{"compound": "θ-TaN(0001), with a full layer of NH in the places of the next N", "system": "surface N atom (bonded to 3 Ta, and to Si of the adsorbate; 0.1 Å above the adsorbate-free surface's top heavy atom) beside the adsorbed product of the step N-H* + SiMe3(NMe2) → N-SiMe3* + HNMe2, coverage 1.12 per nm²", "method": "r2SCAN+rVV10", "remark": "an idealized termination; the program warned about the relaxation's electronic state; the product may have lower forms", "bond length N-Ta [Å]": 2.14, "bond length N-Si (to the adsorbate) [Å]": 1.73}